Q: What does DFT (r2SCAN) give for Au2Al2S3Te (C2)?
A: The ΔEf is -0.63 eV/atom.

Q: What does HSE06+D3 give for Xe (P63/mmc) (at 2 GPa)?
A: The volume per atom is 49.0 Å^3/atom.